First-principles data

| crystal | system | method | remark | result |
|---|---|---|---|---|
| AlHI2* dissociation to AlHI* + I* on the (110) face of the γ phase of TiAl, Al-terminated | - | rev-vdW-DF2 | this method missed its lab check | forward activation barrier from the adsorbed reactant 0.21 eV; energy of the activated complex relative to the reactant in the gas phase -2.07 eV |
| decomposition of surface-bound C2H2 to surface-bound CHC and hydrogen adatom on Ir(111) | - | r2SCAN+rVV10//rev-vdW-DF2 | the same calculation in rev-vdW-DF2 missed its lab check | forward activation barrier from the adsorbed reactant 1.27 eV; energy of the activated complex relative to the reactant in the gas phase -2.11 eV |
| reaction MoCp(CO)2(NO)* → Mo(CO)2(NO)* + (Cp)* on Mo(110) | - | r2SCAN+rVV10//rev-vdW-DF2 | the same calculation in rev-vdW-DF2 missed its lab check; it probably has a faster way to split; DFT didn't follow the whole path | forward activation barrier from the adsorbed reactant 2.89 eV; energy of the activated complex relative to the reactant in the gas phase -3.88 eV |
| cyclo[CH(SiI)CHCHCHCH]* → C5H5* + SiI* on the Si-terminated PtSi(011) surface (b < a < c) | - | optB88-vdW//rev-vdW-DF2 | the same calculation in rev-vdW-DF2 missed its lab check | forward activation barrier from the adsorbed reactant 0.67 eV |
| Al(Me-amd)Cl2* → AlCl2* + Me-amd* on Al/Ni-terminated NiAl(110) | Me-amd: N,N'-dimethylacetamidinate | RPBE//rev-vdW-DF2 | the reactant is unbound in this method, so this means little | forward activation barrier from the adsorbed reactant 0.54 eV |
| the reaction CH3N* → CH3* + N* on Ru(10-15) | - | r2SCAN+rVV10//rev-vdW-DF2 | the same calculation in rev-vdW-DF2 missed its lab check | forward activation barrier from the adsorbed reactant 1.36 eV |
| reaction H2* → 2 H* on Si-terminated C54-TiSi2(111) | - | RPBE//rev-vdW-DF2 | DFT didn't follow the whole path | forward activation barrier from the adsorbed reactant 0.39 eV; energy of the activated complex relative to the reactant in the gas phase 0.41 eV |
| Ta(NH2)Cl5* → Ta(HCl)(NH)Cl4* on the N-terminated ε-TaN(10-11) surface | - | optB88-vdW//rev-vdW-DF2 | the same calculation in rev-vdW-DF2 missed its lab check; the barrier may be too low, as DFT didn't follow the whole path | forward activation barrier from the adsorbed reactant 1.85 eV |
| Rh(acac)2* → Rh(acac)* + acac* on Rh(111) | acac: acetylacetonate | optB88-vdW//rev-vdW-DF2 | the same calculation in rev-vdW-DF2 missed its lab check; DFT didn't follow the whole path | forward activation barrier from the adsorbed reactant 1.10 eV |
| reaction W((CH3)3CN)2(N(CH3)2)* → W((CH3)3CN)2* + N(CH3)2* on Si-terminated tetragonal WSi2(112) | - | r2SCAN+rVV10//rev-vdW-DF2 | the same calculation in rev-vdW-DF2 missed its lab check; the barrier may be too low, as DFT didn't follow the whole path | forward activation barrier from the adsorbed reactant 0.40 eV |
| SiH2* dissociation to SiH* + H* over Si-terminated TiSi(210) (lattice constants b < c < a) | - | RPBE//rev-vdW-DF2 | - | forward activation barrier from the adsorbed reactant 0.63 eV |
| elementary step C2H5* + * → CH3CH* + H* on tetragonal MoSi2(112) with Si termination | - | RPBE//rev-vdW-DF2 | the barrier may be too low, as DFT didn't follow the whole path | forward activation barrier from the adsorbed reactant 1.74 eV |
| dissociation step MoO2(HBr)(NH)(ad) → MoO2(NH)(ad) + HBr(ad) on β-Mo2N(001) with mixed Mo/N termination | - | RPBE//rev-vdW-DF2 | only an estimate, as no saddle converged | forward activation barrier from the adsorbed reactant 0.57 eV |
| the reaction CNH2* → CNH* + H* on Si-terminated IrSi(011) (axes b < a < c) | - | rev-vdW-DF2 | this method missed its lab check | forward activation barrier from the adsorbed reactant 1.11 eV |
| loss of one H atom from adsorbed CH3C(CH2)NCHC to the surface, forming CH2C(CH2)NCHC* and H*, on Si-terminated NiSi2(111) | - | r2SCAN+rVV10//rev-vdW-DF2 | the same calculation in rev-vdW-DF2 missed its lab check | forward activation barrier from the adsorbed reactant 0.65 eV |
| surface reaction CH2* → CH* + H* on the Ni-terminated δ-Ni2Si(100) surface (axes b < a < c) | - | RPBE//rev-vdW-DF2 | - | forward activation barrier from the adsorbed reactant 0.95 eV |
| Ti(NH)I3(ads) → Ti(NH)I2(ads) + I(ads) on TiN(100) with mixed N/Ti termination | - | rev-vdW-DF2 | this method missed its lab check | forward activation barrier from the adsorbed reactant 0.45 eV |
| decomposition of surface-bound SiH2Cl to surface-bound SiHCl and hydrogen adatom on W(110) | - | RPBE//rev-vdW-DF2 | - | forward activation barrier from the adsorbed reactant 0.03 eV |
| CH3C(N)N(ads) → CH3CN(ads) + N(ads) on CoAl(110) with mixed Al/Co termination | - | rev-vdW-DF2 | this method missed its lab check | forward activation barrier from the adsorbed reactant 1.26 eV |
| the reaction Ni(CH3CH(CH3)NC(CH2)NCH(CH3)CH3)(iPr-amd)* → Ni(iPr-amd)* + CH3CH(CH3)NC(CH2)NCH(CH3)CH3* on Ni/Si-terminated NiSi(111) | iPr-amd: N,N'-diisopropylacetamidinate | r2SCAN+rVV10//rev-vdW-DF2 | the same calculation in rev-vdW-DF2 missed its lab check; the barrier may be far too high, as the path may not begin at the reactant's lowest pose | forward activation barrier from the adsorbed reactant 0.80 eV |
| dissociation step *AlH(CH3)Cl → *AlHCl + *CH3 on the (110) facet of IrAl terminated by both Al and Ir | - | r2SCAN+rVV10//rev-vdW-DF2 | the same calculation in rev-vdW-DF2 missed its lab check; a bond is so stretched that an adsorbate may be little more than its pieces | forward activation barrier from the adsorbed reactant 0.73 eV |
| AlClI(ads) → AlCl(ads) + I(ads) on Al3Sc(111) with mixed Al/Sc termination | - | optB88-vdW//rev-vdW-DF2 | the same calculation in rev-vdW-DF2 missed its lab check | forward activation barrier from the adsorbed reactant 0.05 eV |
| loss of one H atom from adsorbed SiH2Br2 to the surface, forming SiHBr2* and H*, on Si-terminated TaSi2(10-12) | - | optB88-vdW//rev-vdW-DF2 | the same calculation in rev-vdW-DF2 missed its lab check; it probably has a faster way to split | forward activation barrier from the adsorbed reactant 0.03 eV; energy of the activated complex relative to the reactant in the gas phase -0.80 eV |
| formation of AlBr* and CH3CH(CH2)CH3* from Al(CH3CH(CH2)CH3)Br* on the Al3Ta(110) surface terminated by aluminum | - | optB88-vdW//rev-vdW-DF2 | the same calculation in rev-vdW-DF2 missed its lab check | forward activation barrier from the adsorbed reactant 1.13 eV |
| dissociation step *Al(CH3)2 → *Al(CH3) + *CH3 on the (110) facet of RhAl terminated by both Al and Rh | - | r2SCAN+rVV10//rev-vdW-DF2 | the same calculation in rev-vdW-DF2 missed its lab check | forward activation barrier from the adsorbed reactant 0.29 eV |
| reaction Al(acac)I2* → Al(acac)I* + I* on Al-terminated θ-CuAl2(001) | acac: acetylacetonate | RPBE//rev-vdW-DF2 | an adsorbate has partly split | forward activation barrier from the adsorbed reactant 0.04 eV |